Calculated properties

We ran DFT (LDA) on Mo2S3Te (Imm2) (+1.6% [100] uniaxial strain, lateral dimensions fixed) and found that its theoretical bandgap energy is 0.4 eV.

We ran PBE+rVV10L on ZrHfN2 (Pmma) and found that its density of states N(E) averaged over approximately EF ± 0.4 eV is 0.252 states/eV per atom.